DFT results

Formula  Case  Functional  Shortest Al···C contact between neighbouring molecules [Å]
solid Al2(C12H18N2O2)(Me)4 (C12H18N2O2 has SMILES CC([O-])=CC(C)=NCCN=C(C)C=C(C)[O-])  P-1 phase, molecular solid, 1 formula unit in each primitive cell  rev-vdW-DF2  4.18